Li2CoSiO4 [I-42m, #121], double counting: following, kelvin: 600 by PBEsol+DMFT at 600 K, paramagnetic → calculated energy gap of the paramagnetic state from dynamical mean-field theory 5.5 eV, largest screened local moment along one axis from paramagnetic DMFT 2.9 μB, largest single-axis instantaneous local moment from dynamical mean-field theory 2.89 μB